Computed values

* ZnTe:Li ([Li] = 10^15 cm⁻³, growth temperature 800 °C, anion share 1): our DFT code (r2SCAN) (remark: in holes, at the solubility limit) log10 of the doping limit per cm³ 20.32
* cubic (3C) SiC with aluminum doping of 10^17 cm⁻³, grown at 1600 °C and anion share 1: VASP (PBEsol with hybrid band edges) (remark: in holes, at the solubility limit) log10 of the doping limit per cm³ 19.35